DFT results

r2SCAN+rVV10 run on GaY6Sb2 [P-62m, #189] finished: spontaneous magnetization = 0.28 T, spin polarisation at the Fermi level = -58 %
r²SCAN run on IrRu3La2 [R-3m, #166] finished: magnetic moment = 0.00 μ_B/atom
r2SCAN+rVV10 run on Rb2LiRuBr6 [C2/m] finished: average electron effective mass = 7.30 m₀
r²SCAN run on Y3ScRh8 [R3m] finished: abs. cross section per particle volume (small sphere in water, 400–700 nm) = 12 μm²/μm³, abs. cross section per particle volume (small sphere in water, 700–1350 nm) = 2.9 μm²/μm³